We ran rSCAN on Ge<sub>2</sub>SiSn (P-4m2) and found that its computed electronic band gap is 0.25 eV.
When CsKH6SnO6 (R3) (+2% biaxial strain in the (0001) plane) is calculated with DFT-r2SCAN, the average volume per atom is 11.7 Å³/atom.
We ran DFT-PBEsol on cubic strontium zirconate (at 5 gigapascals) and found that its computed E<sub>g</sub> (direct) is 3.533 eV.
When IrO<sub>8</sub>Ta<sub>2</sub>Ti (Imm2) is calculated with PET-OMat-S (machine-learned potential) (remark: without LO-TO splitting), the ω<sub>max</sub>(Γ) is 739 1/cm.
We ran Stillinger-Weber (force field) on Cd4SSeTe2 (R3m, #160) and found that its shear modulus (VRH average) is 25.10 GPa, its polycrystalline Young's modulus (Hill) is 64.15 GPa, its C<sub>11</sub> is 81.97 GPa, its C<sub>12</sub> is 31.09 GPa, its C<sub>13</sub> is 29.34 GPa and its C<sub>33</sub> is 90.26 GPa.
When zinc blende aluminum phosphide (F-43m) is calculated with GFN1-xTB (tight binding), the average volume per atom is 21.5 Å³/atom.
We ran SCAN on AlBN2 (R3m) (+1% uniaxial strain along [0001]) (remark: doubtful) and found that its reciprocal of the direction-averaged inverse hole effective mass is 0.677 m_e.
We ran HSE06@PBE on high-temperature Ge<sub>3</sub>Ru<sub>2</sub> (+0.75% biaxial strain parallel to (001)) and found that its computed E<sub>g</sub> (direct) is 0.746 eV. In experiments on unstrained Ge3Ru2 (tetragonal high-temperature phase, P-4c2), the band gap is 0.34 eV (high-temperature phase, gap derived from resistivity, resistivity vs temperature).
We ran DFT (LDA) on AlGa<sub>2</sub>P<sub>3</sub> (Cm) (Cm ordering, 44% unlike pairs) and found that its ΔE<sub>f</sub> is -0.47 eV atom⁻¹.
We ran DFT-r2SCAN on tetragonal zirconium oxysulfide (P4/nmm) (+1.5% biaxial strain parallel to (001)) and found that its reciprocal of the direction-averaged inverse hole effective mass is 0.485 m_e.
We ran DFT-r2SCAN on Cs2RbMnO3 (P212121) and found that its magnetic moment is 0.00 μB/atom.
We ran PW91 on BST50 (P4mm) and found that its ΔE<sub>f</sub> is -3.40 eV atom⁻¹.